Calculated properties

Within HSE06 on r2SCAN geometries, Zn2SnO4 (P4122) doped with 1.5×10^21 cm^-3 W on Sn sites (12.5% substitution) (neutral dopants on a regular lattice, r2SCAN cell of the dopant-free crystal, SOC off) (remark: not checked against measurements) is found to have a mean energy of the minority-spin W d level in the conduction band relative to the VBM of 6.20 eV, a minimum energy of the minority-spin W d band within the conduction band, measured from the valence-band edge of 5.99 eV, an upper edge of the minority-spin W d resonance in the conduction band relative to the VBM of 6.44 eV, an electron filling of the minority-spin tungsten d level within the conduction band of 0.0 % and a W weight of the minority-spin W d level in the CB of 62 %.